At the MACE-MPA-0 (machine-learned potential) level, the (010) surface plane of Fe2Pt2Pd5 intermetallic (space group C2/m) (3.8 Å film) shows a surface energy per unit area of 1.59 J/m².